DFT results

According to DFT-r2SCAN, samarium orthoarsenate (SmAsO4) in I4_1/a, tetragonal has an optical dielectric constant of 3.71, an ionic dielectric constant ε_ion of 8.43, a n of 1.93, a Δn of 0.032, a below-gap reflectance of 0.100 and an electronic polarizability αe of 8.35 Å³ per formula unit. According to r²SCAN with spin–orbit coupling, holes in BaLaAgSeS2 in Cmcm has a thermopower at 600 K for a doping level of 1e+18 cm⁻³ of 645 μV/K, a thermopower at 600 K for a doping level of 1e+19 cm⁻³ of 448 μV/K, a thermopower at 600 K for a doping level of 1e+20 cm⁻³ of 262 μV/K and a thermopower at 600 K for a doping level of 1e+21 cm⁻³ of 112 μV/K.